1. CrVO4-type FePO₄ (0 1 0), terminated by a half layer of Fe over 2 O, from the bulk band edges: r2SCAN+U ionization energy 9.02 eV
2. Ga2 Se2 Te1 (space group I4₁md), Pr incorporated on the Ga sublattice (Pr_Ga), at the defect's most favorable μ limit: r2SCAN+rVV10 with HSE06 band edges formation energy with Fermi level in mid gap 1.83 eV
3. YScO₃ (yttrium scandium oxide) (space group P6₃cm), Zr incorporated on the Y sublattice (Zr_Y), 2a position (0, 0, 0), optimal growth conditions for forming this defect: r2SCAN with HSE06 band edges (remark: further charges may be stable) formation energy with Fermi level in mid gap -1.62 eV
4. Ag1 In3 P2 Se2 (space group P4̄m2), In-on-Ag antisite defect (In_Ag), at the defect's most favorable μ limit: r2SCAN+rVV10 with HSE06 band edges (remark: further charges may be stable) formation energy with Fermi level at valence band top (charge +2) -0.89 eV, formation energy with Fermi level at valence band top (charge +1) 0.01 eV, formation energy with Fermi level at valence band top (charge 0) 0.94 eV
5. Li3BN2 (space group P21/c), S on N's site, site 4e at 0.49 0.2 0.13, in the growth that favours it most: r2SCAN with HSE06 band edges formation energy with Fermi level at valence band top (charge +1) 0.55 eV, formation energy with Fermi level at valence band top (charge 0) 3.73 eV, formation energy with Fermi level at valence band top (charge -1) 7.24 eV
6. B5 Na1 O9 Pb1 (space group P2₁/c), F incorporated on the O sublattice (F_O), atomic position 4e: 0.33, 0.65, 0.07: DFT-HSE06 (remark: further charges may be stable) transition level above valence band (+1/0) 4.46 eV, transition level below conduction band (+1/0) 1.49 eV, transition level above valence band (0/-1) 4.87 eV, transition level below conduction band (0/-1) 1.07 eV
7. InTe2Se (space group P21/m), (001) surface, ending in Te over Te and In: r2SCAN+rVV10 work function 4.83 eV
8. Zr-Mn-Al compound ZrMn₄Al (space group F4̄3m), (1 1 1) surface plane, terminated by Al over Mn: DFT-r2SCAN work function 4.47 eV
9. MgO, K migration by the interstitial mechanism, rock-salt, charge +1: DFT-HSE06 (remark: The lowest form's or the saddle's largest moves, in the smaller cell and then in HSE06, add up to over 0.8 Å, so HSE06's value is less sure; this method missed its lab check) migration barrier (in all three dimensions) 1.26 eV
10. P2 Se6 Sn2 (space group P2₁/c), missing Se atom (v_Se), atomic position 4e: 0.1, 0.19, 0.94: DFT-HSE06 transition level above valence band (+2/0) 0.23 eV, transition level below conduction band (+2/0) 1.48 eV, transition level above valence band (0/-2) 1.50 eV, transition level below conduction band (0/-2) 0.21 eV
11. L12 ScIr₃ (1 1 0) (space group Pm3̄m), terminated by ScIr over 2 Ir and, on the other side, terminated by 2 Ir over ScIr: DFT-r2SCAN mean surface energy 2.54 J/m², mean tensile surface stress averaged over directions 1.9 N/m
12. Al2 C1 S1 (space group I4̄2d), F incorporated on the S sublattice (F_S): r2SCAN with HSE06 band edges transition level above valence band (+1/0) 2.48 eV, transition level below conduction band (+1/0) 0.05 eV
13. brannerite-type ZnV₂O₆ (space group C2/m), F incorporated on the O sublattice (F_O), 4i site at (0.35, 0, 0.89), under the growth conditions most favorable for the defect: r2SCAN with HSE06 band edges formation energy with Fermi level in mid gap -0.18 eV
14. SrCaTi₂O₆ (strontium calcium titanium oxide) (space group Pmc2₁), missing O atom (v_O), Wyckoff site 2b, x = 0.5, y = 0.32, z = 0.49, growth conditions minimizing the defect formation energy: r2SCAN with HSE06 band edges (remark: further charges may be stable) formation energy with Fermi level at valence band top (charge +2) -6.75 eV, formation energy with Fermi level at valence band top (charge +1) -2.88 eV, formation energy with Fermi level at valence band top (charge 0) 1.00 eV
15. K₅AuP₂ (potassium gold phosphide) (space group P6₃/mmc), missing P atom (v_P): r2SCAN+rVV10 with HSE06 band edges unpaired electrons (charge +1) 0.00, unpaired electrons (charge 0) 1
16. Cu₀.₈₇₅Ag₀.₁₂₅AlSe₂ (space group I4̄2d), substitutionally disordered alloy: DFT-HSE06 theoretical band gap 2.25 eV